compound & symmetry & system & theory & remark & result \\
\hline
ZnHg4SeTe4 & I-4 & - & HSE06 & - & computed widest band gap in the vicinity of the Fermi level 0.280 eV; computed E_gap (HOMO-LUMO) 0.280 eV \\
YRuO3 & Pnma & (100) surface, 8.7 Å film & r²SCAN & - & surface energy per unit area 1.66 J/m² \\
RuHfSi & Pnma & (1 0 0) surface, 6.4 Å film & HSE06 & doubtful: it includes the strain energy of another functional's geometry & surface energy per unit area 2.85 J/m² \\
Sn7SiGe8 & P1 & neutral Ge vacancy (site 2 of 8), 32-atom cell, from the pure elements & r²SCAN & doubtful & formation energy E_f 1.11 eV \\
CdZn4S5 & Imm2 & (010) surface, 9.6 Å film & r2SCAN+D4 & - & ionization potential 6.19 eV \\
MgBaAsF & P4/nmm & (1 0 0) surface, 10.9 Å film & PBEsol & - & ionization potential 3.81 eV \\
FeSc2C2 & C2/m & (0 0 1) surface, 10.8 Å film & r²SCAN & - & computed energy gap 0.00 eV \\
BiSr2RbO5 & Immm & (1 0 0) surface, 4.2 Å film & PBEsol & - & surface energy per unit area 0.60 J/m² \\